| Formula | Space group | Case | Functional | Remark | Isotropic ¹⁷⁷Hf hyperfine coupling a [MHz] | Axial ¹⁷⁷Hf hyperfine coupling b (A∥ = a + 2b) [MHz] |
|---|---|---|---|---|---|---|
| monoclinic HfO2 | P21/c | Lu on Hf's site next to Sc on Hf's site, charge -1, spin 1/2, about C1 symmetry, nucleus: Hf with 7 O at 2.04 to 2.23 Å, 2.2 Å from the atom with the most spin | DD-PBE0 on HSE06 geometries | this charge is never the stable one; the isotropic part lacks core polarization | -16.2 | -0.68 |